Compound  Symmetry  Case  Method  Adsorption energy of whole CH4 in r2SCAN [eV]
YHf2N3  C2/m  (10-1) surface  DFT (r2SCAN)  -0.15